Simulation summary

| formula | system | theory | remark | out-of-plane polar offset Δz(cation–anion) at cation plane 1 [Å] | out-of-plane polar offset Δz(cation–anion) at cation plane 2 [Å] | out-of-plane polar offset Δz(cation–anion) at cation plane 3 [Å] | out-of-plane polar offset Δz(cation–anion) at cation plane 4 [Å] | out-of-plane polar offset Δz(cation–anion) at cation plane 5 [Å] | out-of-plane polar offset Δz(cation–anion) at cation plane 6 [Å] |
|---|---|---|---|---|---|---|---|---|---|
| Ru/o-Hf₀.₅Zr₀.₅O₂/Ru stack in short circuit ((111)-oriented Pca2_1 film, (0001)-oriented metal) | 6 cation planes thick, ordered alloy, hcp Ru strained to fit the film, abrupt single-domain model, polarization counted from cubic fluorite, polarized from bottom to top, with one O vacancy just under cation plane 2 from the bottom (by its place in the cubic fluorite), on a site that is threefold in the bulk, one per 45 Å², neutral cell, planes counted from the interface that the polarization points away from | r2SCAN+rVV10 | not checked against measurements; the defect is spread over several sites | -0.17 | 0.14 | 0.16 | 0.18 | 0.18 | 0.23 |